Calculated properties

At the r2SCAN meta-GGA level, Ag₂Nb₃AsS₆ (Amm2, #38) shows an atomic volume of 19 Å³ per atom. According to r2SCAN+rVV10, As₈Se₉ (R3̄m, #166) has an atomic volume of 23 Å³ per atom. According to r2SCAN meta-GGA, intermetallic Sc₃Au₂Zn₂ (Cmmm, #65) has an atomic volume of 18 Å³ per atom. At the r2SCAN meta-GGA level, intermetallic Y₂Ir₂Ga₃ (C2/m, #12) shows an atomic volume of 19 Å³ per atom.